First-principles data

HSE06+D3 predicts that SnH₇N₃O₃ in #14 has a V/N of 11.1 Å3/atom.

TM gives Sr₆In₂O in #225 a DOS near EF (about ±0.2 eV) of 1.198 states/eV per atom.

EAM (force field) predicts that PtAu₄Ag₄ in #139 (remark: without LO-TO splitting) has a highest phonon wavenumber at q = 0 (without LO–TO splitting) of 169 cm^-1.

r2SCAN meta-GGA predicts that Zr₄VO₃N₂ in #166 has a net magnetization of 0.23 μ_B/atom.

r2SCAN meta-GGA predicts that MgPb₂SnTe₃S in #6 has a V/N of 30.7 Å3/atom.

HSE12 gives FeCo₃Pd in #1 (P1 ordered phase) a DOS near EF (about ±0.4 eV) of 0.223 states/eV per atom, a spin polarisation near the Fermi level of -13.90 % and a largest local spin magnetic moment μ_spin of 3.408 Bohr magnetons.

DFT (PBEsol) gives LiP₃O₈ in #12 a direction-averaged hole mass mh (harmonic mean) of 1.797 m₀.

r2SCAN meta-GGA predicts that Sr₃MgFe₂O₉ in #164 ((0001) biaxial strain, ε = -1.5%) (remark: doubtful) has a direction-averaged hole mass mh (harmonic mean) of 1.213 m₀.

HSE06+BSE predicts that CO2 in R-3m (at 1.5 GPa) has a median optical transition energy of 11.35 eV.

HSE06 hybrid DFT predicts that MnAu₅Ag₂ in #139 has a net magnetization of 0.58 μ_B/atom.

HSE06 hybrid DFT gives Co₄Pd₃Ni₂ in #12 a net magnetization of 1.20 μ_B/atom.

DFT (PBEsol) gives Y₂PbC in #194 (remark: without LO-TO splitting) a highest phonon wavenumber at q = 0 (without LO–TO splitting) of 488 cm^-1.